When Tl₂Te₂Se₃ (C2/m, monoclinic) is calculated with r2SCAN+rVV10, the E_form is -0.16 eV/atom. When BaTi₄S₈ (R3̄m, rhombohedral) is calculated with DFT (r2SCAN), the bulk modulus −V(∂P/∂V) is 40.9 GPa. When LaRhAl₂ (Cmcm, orthorhombic) is calculated with DFT (r2SCAN), the optical dielectric constant (real part, 633 nm) is -2.6 and the imaginary part of the dielectric function at 633 nm is 18. When ScVZn4 (F-43m) is calculated with DFT (r2SCAN), the Sc 3d projected DOS at the Fermi level (states/eV per Sc atom) is 0.44, the V 3d projected DOS at the Fermi level (states/eV per V atom) is 0.72 and the Zn 3d projected DOS at the Fermi level (states/eV per Zn atom) is 0.009. When MnGa₂Se₂S₂ (C2, monoclinic) is calculated with hybrid DFT (HSE06), the calculated energy gap is 3.12 eV. We ran DFT (r2SCAN) on K₃Y(BO₃)₂ (Pnnm, orthorhombic) and found that its elastic constant C11 is 75.1 GPa, its elastic constant C12 is 58.3 GPa, its elastic constant C13 is 37.7 GPa, its elastic constant C22 is 191 GPa, its elastic constant C23 is 66.7 GPa and its elastic constant C33 is 191 GPa. When Hf₄PSe₅ (C2/m, monoclinic) is calculated with DFT (r2SCAN), the average partial charge on hafnium by Bader partitioning is 1.91 e, the average partial charge on phosphorus by Bader partitioning is -2.06 e and the average partial charge on selenium by Bader partitioning is -1.11 e. We ran r2SCAN+U on Ba₂FeO₄ (Pnma, orthorhombic) and found that its E_form is -2.40 eV/atom. When Cs3Bi2PuTe6 (C2/m) is calculated with r2SCAN+rVV10, the μ0M is 0.12 T. We ran DFT (r2SCAN) on ErNi₂B₂C (I4/mmm, tetragonal) and found that its Er 5d projected DOS at the Fermi level (states/eV per Er atom) is 0.55, its Ni 3d projected DOS at the Fermi level (states/eV per Ni atom) is 0.82, its B 2p projected DOS at the Fermi level (states/eV per B atom) is 0.27 and its C 2p projected DOS at the Fermi level (states/eV per C atom) is 0.11. When NdOF (Pnma, orthorhombic) is calculated with r2SCAN shifted to the HSE06 gap (remark: 4f levels left out), the direct absorption edge (α = 1 μm⁻¹) is 6.79 eV, the calculated onset energy in excess of the band gap Eg is 0.28 eV, the direct absorption edge (α = 10 μm⁻¹) is 7.05 eV, the direct absorption coefficient at 589 nm is 0.00 per μm and the ideal PCE at 0.5 μm absorber thickness (direct transitions only) is 0.0 %. We ran r2SCAN+rVV10 on β-GaS (P6₃/mmc, hexagonal) and found that its ratio of bulk to shear moduli (K/G) is 1.61, its longitudinal wave velocity is 4.06 km/s, its vt is 2.37 km/s, its Debye sound velocity vD is 2.63 km/s, its TD is 281 K and its minimal lattice thermal conductivity (k_min) is 0.63 W/(m·K). In experiments on it, the Debye temperature is 215 K (hexagonal). When ordered NbW₀.₂₅Mo₀.₇₅ (P4/mmm, tetragonal) is calculated with DFT (r2SCAN), the unscreened plasma frequency is 7.77 eV, the rms electron group velocity at EF is 8.32 ×10⁵ m/s, the resistivity–mean free path product (ρλ) is 7.17 ×10⁻¹⁶ Ω m², the ωp,min is 7.29 eV, the Drude plasma energy (maximum over directions) is 8.00 eV and the resistivity–mean free path product along the best axis is 6.75 ×10⁻¹⁶ Ω m². When ScNi₂Si₃ (I4/mmm, tetragonal) is calculated with DFT (r2SCAN), the electronic density of states at the Fermi level N(EF) is 0.37 per eV per atom. When K₄PbNp₃O₁₂ (Im3̄m, cubic) is calculated with DFT (r2SCAN), the ratio of bulk to shear moduli (K/G) is 2.26, the longitudinal wave velocity is 5.04 km/s, the vt is 2.66 km/s, the Debye sound velocity vD is 2.97 km/s, the TD is 350 K and the minimal lattice thermal conductivity (k_min) is 0.90 W/(m·K). When double perovskite Sm₂NiMnO₆ is calculated with r2SCAN+U, the Sm 5d electron count per atom (filled states) is 1.2, the mean energy of the filled samarium 5d states measured from the valence band edge is -3.19 eV, the Ni 3d electron count per atom (filled states) is 8.2, the mean energy of the filled nickel 3d states measured from the valence band edge is -2.83 eV, the Mn 3d electron count per atom (filled states) is 4.8 and the mean energy of the filled manganese 3d states measured from the valence band edge is -4.02 eV.